Computed values

Lu2CdSe4 (Imma) | r²SCAN | electronic dielectric permittivity ε_el (r2SCAN meta-GGA): 7.23
chalcopyrite MgSiAs2(110) | r²SCAN | ionization potential: 5.47 eV
HgBe3Te4 (P-43m) | r2SCAN+rVV10 | density: 6.06 g/cm^3 | formation energy with respect to competing phases: 57 meV per atom | atomization energy per atom: 3.13 eV/atom
orthorhombic Y2W3O12(100) | r²SCAN | surface energy per unit area: 0.40 J/m2
Hf2CN (Fd-3m) | r²SCAN | bulk modulus: 264 GPa
CaO (Cmcm) | r²SCAN | computed direct band gap: 3.96 eV; vs measured: CaO (phase not stated): smallest direct gap 6.93 eV (85 K, from exciton states)
Ga15Al16Ge2As31(0001) (R3m) | r²SCAN (remark: may be polar) | surface energy per unit area: 0.99 J/m2
MgSiO3 (Pbcn), nitrogen at the oxygen position (NO) | r2SCAN, against HSE06's band edges | ionisation energy of the defect's deepest level with respect to the closer band edge: 2.73 eV | defect emission peak energy: 2.54 eV | classical capture barrier height in the configuration coordinate diagram: 1.19 eV
HoGa2(103) (Imma) | r²SCAN | E_ad (intact H2, r2SCAN): -0.24 eV
GeS (P-421m) | r²SCAN | magnetic moment: 0.00 μB per atom
Ca9Si4O16(O2) (P21/c), (100) slab | r²SCAN (remark: may be polar) | surface energy per unit area: 0.86 J/m2
LaMn2AuTe2O12(001) (P-1) | the study of adsorption in HSE06 (starting from r2SCAN's structures) | adsorption energy E_ads of H2O calculated with the HSE06 hybrid functional: -1.08 eV | adsorption energy E_ads of NH3 calculated with the HSE06 hybrid functional: -1.84 eV | E_ads(H2O) − E_ads(NH3) (HSE06): 0.76 eV
Sr3Ti4O11 (Cmmm), (010) surface, on: cation | r²SCAN (remark: with the H2O split) | E_ads(H2O) on a metal or metalloid ion: -1.16 eV | E_ads(H2O) − E_ads(NH3) on a metal or metalloid ion: -0.11 eV
CsCo3S4 (P6/mmm) | r²SCAN | volume: 23.5 Å^3/atom
Zn3Ti2O7 (Cmc21) | r²SCAN | computed electronic band gap: 2.96 eV
CuAl3PN5(10-1) (P21) | r²SCAN | surface energy per unit area: 1.92 J/m2
Zr3Si2As4 (Pmm2) | r²SCAN | modulus of elasticity in shear: 72 GPa | modulus of elasticity: 181 GPa
Al7Ge2 (R-3m) | r²SCAN | density: 3.72 g/cm^3 | atomization energy per atom: 3.54 eV/atom | Fermi-level density of states: 0.38 per eV per atom
Zr8Pb5C6 (R3m) | r²SCAN | magnetic moment: 0.00 μB per atom
ordered Mg0.5Zn0.5As2(010) (F222) | r²SCAN | surface energy per unit area: 0.59 J/m2
KScGeO4 (Pnma) | HSE | computed direct band gap: 5.47 eV
Sr12Al14O33 (P1) | r²SCAN | volume: 15.9 Å^3/atom
Nb3IrB4 (Pmmm) | DFT-LDA | modulus of elasticity in shear: 156 GPa | modulus of elasticity: 400 GPa
SrAg2GeS4 (I-42m) | HSE06+D3 | magnetic moment: 0.00 μB per atom